## substitutional iron on the indium site with additional hydrogen in the vicinity of the amorphous Al$_2$O$_3$/bixbyite In$_2$O$_3$(001) interface, 3.7 Å into the bixbyite In2O3 from interface 1
HSE06 results
remark: one site in one model; not checked against measurements
binding energy (positive if bound) relative to interstitial H 7.3 Å into the bixbyite In2O3 (Fermi level at the VBM of bixbyite In2O3): -0.47 eV
binding energy (positive if bound) relative to interstitial H 7.3 Å into the bixbyite In2O3 (Fermi level at mid-gap of bixbyite In2O3): 0.06 eV
binding energy (positive if bound) relative to interstitial H 7.3 Å into the bixbyite In2O3 (Fermi level at the CBM of bixbyite In2O3): 0.06 eV